Crystal	Symmetry	System	Functional	Result
Ba2SrHfTi2O9	#65	+2% biaxial strain in the (001) plane, other dimensions held	PBE	strain energy per atom 11.53 meV per atom; mean in-plane stress (negative in compression) 6.856 GPa
Fe3MnPtNi	#99	-1.5% biaxial strain in the (001) plane	PET-OMat-S (machine-learned potential)	strain energy per atom 5.039 meV per atom; mean in-plane stress (negative in compression) -4.965 GPa
low cristobalite (SiO2)	-	+3.38% shear strain between [110] and [001]	BKS (force field)	strain energy per atom 3.366 meV per atom; shear stress σs 2.422 GPa
matlockite-type SrFCl	-	+2.4% biaxial strain in the (001) plane, other dimensions held	PBEsol	strain energy per atom 7.020 meV per atom; mean in-plane stress (negative in compression) 2.573 GPa
InGaO3	#8	-1.5% biaxial strain in the (100) plane	PBE	strain energy per atom 3.106 meV per atom; mean in-plane stress (negative in compression) -2.576 GPa
Sn2GeSi3N8	#6	+2.4% biaxial strain in the (001) plane	SevenNet-l3i5 (machine-learned potential)	strain energy per atom 11.34 meV per atom; mean in-plane stress (negative in compression) 5.768 GPa
Pb3Sn2S5	#12	+2.25% shear strain between [100] and [010]	PET-MAD-S 1.6 (machine-learned potential)	strain energy per atom -7.283 meV per atom; shear stress σs 0.333 GPa
NaNbSe2	#194	+1.2% biaxial strain in the (0001) plane	MACE-MPA-0 (machine-learned potential)	strain energy per atom 3.487 meV per atom; mean in-plane stress (negative in compression) 2.203 GPa
PtAgPb	#74	+2.25% shear strain between [010] and [100]	PET-OMat-S (machine-learned potential)	strain energy per atom 0.523 meV per atom; shear stress σs 0.383 GPa
NaLiNb2O6	#146	+3.6% biaxial strain in the (0001) plane	PET-MAD-S 1.6 (machine-learned potential)	strain energy per atom 17.28 meV per atom; mean in-plane stress (negative in compression) 6.277 GPa
Mo2TeS3	#8	+2% uniaxial strain along [001]	CHGNet 0.3.0+D3(BJ) (machine-learned potential)	strain energy per atom 2.506 meV per atom; uniaxial stress σ (positive in tension) 2.128 GPa
Mn3Co3S8	#166	+2.4% biaxial strain in the (0001) plane	MACE-MPA-0 (machine-learned potential)	strain energy per atom 8.033 meV per atom; mean in-plane stress (negative in compression) 3.376 GPa
w-BN	-	-2.25% biaxial strain in the (0001) plane	PBEsol	strain energy per atom 22.06 meV per atom; mean in-plane stress (negative in compression) -27.07 GPa
Pb2FeNbO6	P4/mmm	+1.5% biaxial strain in the (100) plane	PET-OMat-S (machine-learned potential)	strain energy per atom 5.267 meV per atom; mean in-plane stress (negative in compression) 4.078 GPa
MgZnSi2O6	Cm	+2% uniaxial strain along [010], other dimensions held	PET-OMat-S (machine-learned potential)	strain energy per atom 4.422 meV per atom; uniaxial stress σ (positive in tension) 6.496 GPa
Zr2TiGeO8	#8	+1% biaxial strain in the (100) plane	r2SCAN	strain energy per atom 1.454 meV per atom; mean in-plane stress (negative in compression) 2.073 GPa